| Compound | Symmetry | Case | Theory | Remark | Result | experimental value |
|---|---|---|---|---|---|---|
| IrAgCuAl | F4̄3m | same cell size and shape as IrPdCuAl | HSE | - | average DOS within approximately ±0.2 eV of the Fermi level 0.274 states/eV per atom; mean magnitude of the group velocity on the Fermi surface 9.370 10⁵ m/s | - |
| dihafnium nitride | I4₁/amd | - | WC | - | average DOS within approximately ±0.2 eV of the Fermi level 0.416 states/eV per atom | - |
| AlB₃P₄ | Cm | - | r²SCAN | - | longitudinal wave velocity of the polycrystalline aggregate 10.07 km s⁻¹; aggregate shear-wave velocity VS 6.284 km s⁻¹; Debye temperature (elastic) 859.7 K | - |
| Hf₃Se₂ | I4/mmm | - | HISS | - | theoretical band-gap energy 0.00 eV | - |
| calcium chromate | I4₁/amd | - | DFT-LDA | doubtful: it includes the strain energy of another functional's geometry | formation energy -2.85 eV/atom | formation enthalpy = -1379 kJ/mol, or -2.382 eV/atom (298.15 K) |
| Zr₃Sc₃Ru₂Pt₄ | I4/mmm | - | MACE-MPA-0 (machine-learned potential) | without LO-TO splitting | ω_max(Γ) 233 cm⁻¹ | - |
| Li3VTe4 | P-43m | - | PET-OMAD-S+D3(BJ) (machine-learned potential) | without LO-TO splitting | ω_max(Γ) 451 cm⁻¹ | - |
| Sc₂SbSe | R3̄m | - | r²SCAN | - | volume per atom 22.8 Å3/atom | - |
| ZnPbAs₂ | I4̄2d | pressure: 2 GPa | GGA-PBEsol | without LO-TO splitting | ω_max(Γ) 252 cm⁻¹ | - |
| PtPb₂ | Fm3̄m | same cell size and shape as PtIn₂ | DFT-LDA | - | average DOS within approximately ±0.2 eV of the Fermi level 0.416 states/eV per atom; mean magnitude of the group velocity on the Fermi surface 9.194 10⁵ m/s | - |
| SrLaPSe | R3m | +1.6% biaxial strain in the (0001) plane | vdW-DF2 | - | E(ε) − E(0) 4.758 meV/atom; avg. in-plane stress (+ = tension) 1.496 GPa | - |
| Ga₃C | R3̄m | - | r²SCAN | - | in-plane ρλ product 10.89 10⁻¹⁶ Ω m²; ρ × λ parallel to the c axis 8.989 10⁻¹⁶ Ω m² | - |
| MnTaGaC | P3̄m1 | - | MACE-MPA-0 (machine-learned potential) | without LO-TO splitting | ω_max(Γ) 560 cm⁻¹ | - |
| MgCdZn₂Se₄ | R3m | - | DSH | - | theoretical lowest direct band-gap energy E_dir 2.724 eV | - |
| silicon dioxide | C222₁ | pressure: 2 GPa | r²SCAN | - | Hill-averaged shear modulus GH 25.00 GPa; Hill-averaged Young's modulus 58.83 GPa; νH 0.177; longitudinal wave velocity of the polycrystalline aggregate 5.122 km s⁻¹; aggregate shear-wave velocity VS 3.210 km s⁻¹ | SiO2 (amorphous) at ambient pressure: Young's modulus = 73 GPa (bulk), transverse speed of sound = 3764 m/s (293 K, fused silica); SiO2 (amorphous, vitreous) at ambient pressure: shear modulus = 31 GPa (298 K), Poisson's ratio = 0.17 (298 K); SiO2 (α-quartz, P3121) at ambient pressure: longitudinal speed of sound = 6.05 km/s (298 K) |
| ordered In₀.₆Al₀.₄Sb | I4̄m2 | - | mBEEF | doubtful: it includes the strain energy of another functional's geometry | formation energy -0.22 eV/atom | - |